| Crystal | Case | Functional | Remark | Harmonic vibrational frequency [cm-1] |
|---|---|---|---|---|
| ferroelectric orthorhombic hafnium oxide | complex formed by C at the O position and C at the O position, charge +4, at a 4-fold site of O, C1 symmetry, local vibrational mode: the highest of 4, shared by the defect's C and C | RPBE at r2SCAN's lattice | its lab check passed, but had no case like this | 1482 |